{"compound": "(010)-oriented monoclinic SnPb2MgSe4 surface", "space_group": "C2/m", "system": "10.4 Å film", "method": "r2SCAN meta-GGA", "calculated E_gap [eV]": 0.47}
{"compound": "tetragonal CdCuAgSiS4", "space_group": "I-4", "system": "gold substituting for cadmium, 1 in 4", "method": "HSE06 hybrid DFT", "calculated largest eigenvalue gap in the neighborhood of the Fermi level [eV]": 1.717, "calculated ε(lowest unoccupied) − ε(highest occupied) [eV]": 0.000}
{"compound": "(001)-oriented monoclinic gadolinium scandate surface", "space_group": "P2_1/m", "system": "12.0 Å film", "method": "r2SCAN meta-GGA", "surface energy per unit area [J/m2]": 0.86}
{"compound": "1T-NiLi2O2", "method": "PBEsol+U", "highest spin moment of any atom [μ_B]": 1.692}